RbCuWO₄ (I4̄) (+3% biaxial strain in the (001) plane, other dimensions held) was studied in HSE06, where its average nearest-neighbour interatomic distance equals 2.020 Å, its shortest Rb–neighbor distance in the first coordination shell equals 3.150 Å and its maximum first-shell Rb–neighbour separation r_max equals 3.250 Å.